According to ωB97M-V/SMD//B3LYP-D4 with no outer waters, the aqueous conversion of [Si(C3H5O3)(OH)3] (tetrahedral, singlet, ligand bound by 1 alcohol O, protonated at carboxyl O) to [Si(C3H4O3)(OH)2] (tetrahedral, singlet, ligand bound by 1 alcohol O and 1 carboxyl O) (balanced by liquid water; ligand, in any protonation state: L-lactate) (remark: not checked against measurements) has a standard Gibbs energy change at 25 °C of 5.6 kJ/mol. According to PBE0-D3(BJ)/SMD//B3LYP-D4 with no outer waters, the aqueous conversion of [AlF2(OH)(H2O)3] (octahedral, singlet) to [AlF2(OH)(H2O)2] (trigonal bipyramidal, singlet) (balanced by liquid water) (remark: not checked against measurements) has a standard Gibbs energy change at 25 °C of -14.4 kJ/mol. At the LC-ωPBE-D3(BJ)/SMD//B3LYP-D4 with no outer waters level, the aqueous conversion of [Cu(C2O4)(H2O)]⁻ (distorted T-shaped, singlet, ligand bound by 2 carboxyl O) to [Cu(C2O4)(H2O)2]⁻ (tetrahedral, singlet, ligand bound by 2 carboxyl O) (balanced by liquid water; ligand, in any protonation state: oxalate) (remark: not checked against measurements) shows a standard Gibbs energy change at 25 °C of 17.3 kJ/mol. According to PBE0-D3(BJ)/SMD//B3LYP-D4 with no outer waters, the aqueous conversion of [RuO2F3(H2O)]⁻ (distorted octahedral, triplet) to [RuO2F3]⁻ (trigonal bipyramidal, singlet) (balanced by liquid water) (remark: not checked against measurements) has a standard Gibbs energy change at 25 °C of 11.1 kJ/mol. According to ωB97M-V/SMD//B3LYP-D4 with 12 explicit outer waters and a learned potential's vibrations, the aqueous conversion of [Mg(HO2)(OH)(H2O)4] (octahedral, singlet, ligand bound by 1 O, protonated at O) to [Mg(HO2)(OH)(H2O)3] (trigonal bipyramidal, singlet, ligand bound by 1 O, protonated at O) (balanced by liquid water; ligand, in any protonation state: peroxide) (remark: not checked against measurements; unsure by about 10 kJ/mol) has a standard Gibbs energy change at 25 °C of 10.0 kJ/mol. At the PBE0-D3(BJ)/SMD//B3LYP-D4 with no outer waters level, the aqueous conversion of [Co(OH)4(H2O)2]⁻ (octahedral, singlet) to [Co(OH)4(H2O)]⁻ (trigonal bipyramidal, quintet) (balancing H2O in the liquid state) (remark: not checked against measurements) shows a standard Gibbs energy change at 25 °C of -67.5 kJ/mol. According to r²SCAN-D4/SMD//B3LYP-D4 with no outer waters, the aqueous conversion of [Fe(CH3S)(H2O)5]²⁺ (octahedral, sextet, ligand bound by 1 thiol S) to [Fe(CH3S)(H2O)6]²⁺ (pentagonal bipyramidal, sextet, ligand bound by 1 thiol S) (balanced by liquid water; ligand, in any protonation state: methanethiolate) (remark: not checked against measurements; a ligand is largely a radical, so the oxidation state is only formal) has a standard Gibbs energy change at 25 °C of 37.6 kJ/mol. According to LC-ωPBE-D3(BJ)/SMD//B3LYP-D4 with no outer waters, the aqueous conversion of [Hf(CHO2)(OH)3(H2O)2] (distorted octahedral, singlet, ligand bound by 1 carboxyl O) to [Hf(CHO2)(OH)3(H2O)] (octahedral, singlet, ligand bound by 2 carboxyl O) (balanced by liquid water; ligand, in any protonation state: formate) (remark: not checked against measurements) has a standard Gibbs energy change at 25 °C of 10.0 kJ/mol. At the LC-ωPBE-D3(BJ)/SMD//B3LYP-D4 with no outer waters level, the aqueous conversion of [HfF3(OH)(H2O)2] (octahedral, singlet) to [HfF3(OH)(H2O)4] (dodecahedral, singlet) (balanced by liquid water) (remark: not checked against measurements) shows a standard Gibbs energy change at 25 °C of 49.3 kJ/mol. At the ωB97M-V/SMD//B3LYP-D4 with no outer waters level, the aqueous conversion of [RuOF4(H2O)] (octahedral, triplet) to [RuOF4] (square pyramidal, singlet) (balanced by liquid water) (remark: not checked against measurements) shows a standard Gibbs energy change at 25 °C of -0.6 kJ/mol. At the PBE0-D3(BJ)/SMD//B3LYP-D4 with no outer waters level, the aqueous conversion of [Cu(C3H6NO3)(H2O)2] (distorted seesaw, singlet, ligand bound by 1 alcohol OH and 1 amine N, protonated at coordinated alcohol O) to [Cu(C3H6NO3)(H2O)] (T-shaped, singlet, ligand bound by 1 amine N and 1 carboxyl O, protonated at alcohol O) (balanced by liquid water; ligand, in any protonation state: L-serinate) (remark: not checked against measurements; a structure keeps a stray imaginary mode) shows a standard Gibbs energy change at 25 °C of -9.8 kJ/mol. According to ωB97M-V/SMD//B3LYP-D4 with no outer waters, the aqueous conversion of [In(C6H5N3)(H2O)5]³⁺ (octahedral, singlet, ligand bound by 1 ring N, protonated at ring N) to [In(C6H5N3)(H2O)6]³⁺ (pentagonal bipyramidal, singlet, ligand bound by 1 ring N, protonated at ring N) (balanced by liquid water; ligand, in any protonation state: benzotriazole) (remark: not checked against measurements) has a standard Gibbs energy change at 25 °C of 17.1 kJ/mol. According to PBE0-D3(BJ)/SMD//B3LYP-D4 with no outer waters, the aqueous conversion of [Pb(C3H4N2)(H2O)3]²⁺ (distorted seesaw, singlet, ligand bound by 1 ring N, protonated at ring N) to [Pb(C3H4N2)(H2O)5]²⁺ (pentagonal pyramidal, singlet, ligand bound by 1 ring N, protonated at ring N) (balanced by liquid water; ligand, in any protonation state: imidazole) (remark: not checked against measurements) has a standard Gibbs energy change at 25 °C of 16.2 kJ/mol. According to ωB97M-V/SMD//B3LYP-D4 with no outer waters, the aqueous conversion of [CrOF4(H2O)] (distorted octahedral, singlet) to [CrOF4] (square pyramidal, singlet) (balanced by liquid water) (remark: not checked against measurements) has a standard Gibbs energy change at 25 °C of 4.1 kJ/mol. According to PBE0-D3(BJ)/SMD//B3LYP-D4 with no outer waters, the aqueous conversion of [Cu(C3H6NO2)(H2O)] (distorted T-shaped, singlet, ligand bound by 1 amine N and 1 carboxyl O) to [Cu(C3H6NO2)(H2O)2] (T-shaped, singlet, ligand bound by 1 amine N) (balanced by liquid water; ligand, in any protonation state: L-alaninate) (remark: not checked against measurements) has a standard Gibbs energy change at 25 °C of 14.7 kJ/mol. According to LC-ωPBE-D3(BJ)/SMD//B3LYP-D4 with no outer waters, the aqueous conversion of [Cd(C3H4N2)(OH)(H2O)4]⁺ (octahedral, singlet, ligand bound by 1 ring N, protonated at ring N) to [Cd(C3H4N2)(OH)(H2O)2]⁺ (tetrahedral, singlet, ligand bound by 1 ring N, protonated at ring N) (balanced by liquid water; ligand, in any protonation state: imidazole) (remark: not checked against measurements) has a standard Gibbs energy change at 25 °C of -8.1 kJ/mol. At the ωB97M-V/SMD//B3LYP-D4 with 12 explicit outer waters and a learned potential's vibrations level, the aqueous conversion of [Ni(C2H6NO)(H2O)4]⁺ (octahedral, triplet, ligand bound by 1 alcohol O and 1 amine N) to [Ni(C2H7NO)(OH)(H2O)4]⁺ (octahedral, triplet, ligand bound by 1 amine N, protonated at alcohol O) (balanced by liquid water; ligand, in any protonation state: ethanolamine) (remark: not checked against measurements; unsure by about 10 kJ/mol; a structure keeps a stray imaginary mode) shows a standard Gibbs energy change at 25 °C of 10.0 kJ/mol. According to r²SCAN-D4/SMD//B3LYP-D4 with no outer waters, the aqueous conversion of [Ru(C5H8NO2)(H2O)4]²⁺ (octahedral, doublet, ligand bound by 1 amine N and 1 carboxyl O) to [Ru(C5H9NO2)(OH)(H2O)4]²⁺ (octahedral, doublet, ligand bound by 1 carboxyl O, protonated at amine N) (balanced by liquid water; ligand, in any protonation state: L-prolinate) (remark: not checked against measurements) has a standard Gibbs energy change at 25 °C of 7.7 kJ/mol. According to ωB97M-V/SMD//B3LYP-D4 with no outer waters, the aqueous conversion of [CoF3(H2O)3] (octahedral, singlet) to [CoF3(H2O)2] (trigonal bipyramidal, quintet) (balancing H2O in the liquid state) (remark: not checked against measurements) has a standard Gibbs energy change at 25 °C of 2.4 kJ/mol. According to r²SCAN-D4/SMD//B3LYP-D4 with no outer waters, the aqueous conversion of [LaF3(H2O)5] (distorted dodecahedral, singlet) to [LaF3(H2O)2] (square pyramidal, singlet) (balancing H2O in the liquid state) (remark: not checked against measurements) has a standard Gibbs energy change at 25 °C of -8.8 kJ/mol. At the ωB97M-V/SMD//B3LYP-D4 with no outer waters level, the aqueous conversion of [Cu(C2H7O7P2)(H2O)4]⁺ (octahedral, doublet, ligand bound by 1 alcohol OH and 1 phosphoryl O, protonated at coordinated alcohol O and phosphoryl O ×3) to [Cu(C2H7O7P2)(H2O)3]⁺ (square pyramidal, doublet, ligand bound by 2 phosphoryl O, protonated at alcohol O and phosphoryl O ×3) (balanced by liquid water; ligand, in any protonation state: 1-hydroxyethane-1,1-diphosphonate) (remark: not checked against measurements) shows a standard Gibbs energy change at 25 °C of 2.3 kJ/mol. At the ωB97M-V/SMD//B3LYP-D4 with no outer waters level, the aqueous conversion of [Ti(C3H2O4)(OH)3(H2O)]⁻ (distorted octahedral, singlet, ligand bound by 2 carboxyl O) to [TiO(C3H2O4)(OH)(H2O)]⁻ (square pyramidal, singlet, ligand bound by 2 carboxyl O) (balanced by liquid water; ligand, in any protonation state: malonate) (remark: not checked against measurements) shows a standard Gibbs energy change at 25 °C of 3.1 kJ/mol. At the LC-ωPBE-D3(BJ)/SMD//B3LYP-D4 with no outer waters level, the aqueous conversion of [Ge(C3H4O3)(OH)2(H2O)] (trigonal bipyramidal, singlet, ligand bound by 1 alcohol O and 1 carboxyl O) to [Ge(C3H5O3)(OH)3] (tetrahedral, singlet, ligand bound by 1 alcohol O, protonated at carboxyl O) (balanced by liquid water; ligand, in any protonation state: L-lactate) (remark: not checked against measurements) shows a standard Gibbs energy change at 25 °C of 7.0 kJ/mol. At the LC-ωPBE-D3(BJ)/SMD//B3LYP-D4 with no outer waters level, the aqueous conversion of [Hf(SO3)(OH)2(H2O)3] (pentagonal bipyramidal, singlet, ligand bound by 2 O) to [Hf(SO3)(OH)2(H2O)2] (octahedral, singlet, ligand bound by 2 O) (balanced by liquid water; ligand, in any protonation state: sulfite) (remark: not checked against measurements) shows a standard Gibbs energy change at 25 °C of -7.0 kJ/mol. At the r²SCAN-D4/SMD//B3LYP-D4 with no outer waters level, the aqueous conversion of [VO2(C2H4O2)(H2O)3]⁺ (distorted octahedral, singlet, ligand bound by 1 carboxyl O, protonated at carboxyl O) to [VO(C2H3O2)(OH)(H2O)2]⁺ (octahedral, singlet, ligand bound by 2 carboxyl O) (balanced by liquid water; ligand, in any protonation state: acetate) (remark: not checked against measurements) shows a standard Gibbs energy change at 25 °C of 5.3 kJ/mol. At the PBE0-D3(BJ)/SMD//B3LYP-D4 with no outer waters level, the aqueous conversion of [Ce(SO4)2(H2O)5] (distorted capped square antiprismatic, singlet, ligand bound by 4 sulfuryl O) to [Ce(SO4)2(H2O)6] (capped square antiprismatic, singlet, ligand bound by 3 sulfuryl O) (balanced by liquid water; ligand, in any protonation state: sulfate) (remark: not checked against measurements) shows a standard Gibbs energy change at 25 °C of 4.6 kJ/mol. At the LC-ωPBE-D3(BJ)/SMD//B3LYP-D4 with no outer waters level, the aqueous conversion of [NbOF(OH)3(H2O)]⁻ (distorted octahedral, singlet) to [NbOF(OH)3]⁻ (trigonal bipyramidal, singlet) (balanced by liquid water) (remark: not checked against measurements) shows a standard Gibbs energy change at 25 °C of -3.1 kJ/mol. According to PBE0-D3(BJ)/SMD//B3LYP-D4 with no outer waters, the aqueous conversion of [Ba(C2O4)(H2O)8] (tricapped trigonal prismatic, singlet, ligand bound by 1 carboxyl O) to [Ba(C2O4)(H2O)6] (dodecahedral, singlet, ligand bound by 2 carboxyl O) (balanced by liquid water; ligand, in any protonation state: oxalate) (remark: not checked against measurements) has a standard Gibbs energy change at 25 °C of -5.1 kJ/mol. At the r²SCAN-D4/SMD//B3LYP-D4 with no outer waters level, the aqueous conversion of [Ga(HS)(H2O)5]²⁺ (octahedral, singlet) to [Ga(HS)(H2O)4]²⁺ (trigonal bipyramidal, singlet) (balanced by liquid water; ligand, in any protonation state: sulfide) (remark: not checked against measurements) shows a standard Gibbs energy change at 25 °C of 22.4 kJ/mol. At the r²SCAN-D4/SMD//B3LYP-D4 with no outer waters level, the aqueous conversion of [Cu(CO3)(H2O)4] (distorted octahedral, doublet, ligand bound by 2 O) to [Cu(CO3)(H2O)2] (square planar, doublet, ligand bound by 2 O) (balanced by liquid water; ligand, in any protonation state: carbonate) (remark: not checked against measurements) shows a standard Gibbs energy change at 25 °C of 1.0 kJ/mol. At the r²SCAN-D4/SMD//B3LYP-D4 with no outer waters level, the aqueous conversion of [WO2(C3H3O4)(OH)(H2O)] (distorted octahedral, singlet, ligand bound by 2 carboxyl O, protonated at carboxyl O) to [WO(C3H3O4)(OH)3(H2O)] (octahedral, singlet, ligand bound by 1 carboxyl O, protonated at carboxyl O) (balanced by liquid water; ligand, in any protonation state: malonate) (remark: not checked against measurements) shows a standard Gibbs energy change at 25 °C of 2.7 kJ/mol. At the r²SCAN-D4/SMD//B3LYP-D4 with no outer waters level, the aqueous conversion of [Cu(C7H5O2)(H2O)2] (T-shaped, singlet, ligand bound by 1 carboxyl O) to [Cu(C7H5O2)(H2O)] (linear, singlet, ligand bound by 1 carboxyl O) (balanced by liquid water; ligand, in any protonation state: benzoate) (remark: not checked against measurements) shows a standard Gibbs energy change at 25 °C of 0.5 kJ/mol.